{"formula": "hexagonal La₂O₃", "sg": "P-3m1", "case": "vacancy-Zr pair (Va_{O}–Zr_{La}), charge 0, spin 1/2, on the O site with 4 La at a mean 2.39 Å, about Cs symmetry, nucleus: La with 7 O at 2.36 to 2.69 Å, 3.99 Å from the atom with the most spin, mean of 2 alike", "xc": "HSE", "remark": "hardly checked against measurements for such a metal; this charge is never the stable one; the orbital term is left out, and may be large; the isotropic part lacks core polarization", "isotropic ¹³⁹La hyperfine coupling a [MHz]": 8.80, "axial ¹³⁹La hyperfine coupling b (A∥ = a + 2b) [MHz]": 0.45}